DFT results

r2SCAN with HSE06 band edges run on La3CuGeS7 [P6_3], point defect Zr_La (remark: further charges may be stable) finished: luminescence band width at room temperature for capture of a hole by the defect with charge 0 = 0.33 eV
r2SCAN with HSE06 band edges run on B-type Sc2O3 [C2/m], point defect N_O, site at 0 0 0, multiplicity 2, Wyckoff letter a (remark: further charges may be stable) finished: number of unpaired electrons (q = +3) = 2, number of unpaired electrons (q = +2) = 1, number of unpaired electrons (q = 0) = 1, number of unpaired electrons (q = -1) = 0.00
DFT (r2SCAN) run on BeZnSn2As4 [I-42m], (101) surface, ending in half a plane of Zn over As finished: vertical relaxation of surface zinc (negative towards the centre of the slab) = -0.91 angstrom
DFT (r2SCAN) run on Al2SnS4 [Cccm], (010) surface, ending in half a plane of Sn over S, from the bulk band edges finished: VBM depth below vacuum = 5.54 eV
r2SCAN with HSE06 band edges run on Sr9Cu2Zn4O14 [C2/m], point defect Li_Zn, 4i site at (0.39, 0, 0.8), under the growth conditions most favorable for the defect (remark: further charges may be stable) finished: defect formation energy of the +1 charge state for EF at the valence band edge = 2.00 eV, defect formation energy of the 0 charge state for EF at the valence band edge = 1.16 eV, defect formation energy of the -1 charge state for EF at the valence band edge = 2.04 eV
DFT (r2SCAN) run on (001) K2CdCr2O8·2H2O surface [P-1], H-terminated, with 2 O beneath finished: surface energy per unit area = 0.19 J/m²
hybrid DFT (HSE06) run on ordered Hf0.5Zr0.5O2 [Pc], (Y_Hf + Sc_Hf) complex, compositionally ordered alloy (remark: the host may rearrange around Sc_Hf–Y_Hf(+2)) finished: total magnetic moment in charge state +2 = 2 Bohr magnetons
DFT (r2SCAN) run on ferroelectric orthorhombic HfO2, (Sr_Hf + Al_Hf) complex (remark: the host may rearrange around Al_Hf–Sr_Hf(-1)) finished: complex binding energy (Al_Hf′ + Sr_Hf^{×} -> (Al_Hf-Sr_Hf)′, energy released on pairing) = 1.44 eV
DFT (r2SCAN) run on (10-11) MgIr3Si7 surface [R-3c], terminated by a half layer of IrSi, with Si, Si, IrSi and Mg beneath finished: azimuthally averaged tensile surface stress = 1.2 N/m
DFT (r2SCAN) run on wurtzite-derived ZnSiN2, paired Si-on-Zn and Zn-on-Si antisites, charge: 0 finished: E_f (close antisite pair) = 2.95 eV
DFT (r2SCAN) run on (101) CuAu-I-type MnPd surface, MnPd-terminated, with MnPd beneath finished: surface energy per unit area = 1.58 J/m²
DFT (r2SCAN) run on (10-1) Sc4PSe2S surface [P2/m], Sc2PSe-terminated, with Sc beneath and, on the other side, Sc-terminated, with SeS beneath finished: average surface energy of the two slab faces = 0.66 J/m², mean tensile surface stress τ (in-plane average) = 1.8 N/m
DFT (r2SCAN) run on (001) YAg3P2S8 surface [C2/c], P-terminated, with 2 S and S beneath finished: E_CBM − ESS (lowest unoccupied surface state) = 0.74 eV, azimuthally averaged tensile surface stress = 0.1 N/m
r2SCAN with HSE06 band edges run on Y2Hf2O5Se2 [I4/mmm], point defect V_Hf (remark: further charges may be stable) finished: (3-/4-) thermodynamic transition level above the valence band edge = 0.88 eV, (3-/4-) thermodynamic transition level below the conduction band edge = 2.22 eV
r2SCAN+U run on Ni0.25Fe0.75CO3 [R-3c], random solid solution finished: E_mix = 1.6 meV per atom, symmetric Margules parameter W = 0.043 eV per shared site, net magnetic spin moment μ_spin = 0.00 μ_B/atom, D_calc = 4.04 g/cm^3, (V − V_Vegard)/V_Vegard = 0.0 %
DFT (r2SCAN) run on (10-11) delafossite EuCuO2 surface, terminated by a half layer of O, with Cu beneath finished: work function = 5.41 eV